Calculated properties

HSE06 gives the (010) surface of In2AlAs2Sb (Imm2) (4.3 Å film) a calculated band gap of 1.7 eV.
LDA predicts that a neutral missing Cu atom (v(Cu)) in As2Cu4P2Ti (P4/mmm, no. 123) (36-atom supercell, elemental reference states) (remark: doubtful: it includes the strain energy of another functional's geometry) has a formation energy of 0.5 eV.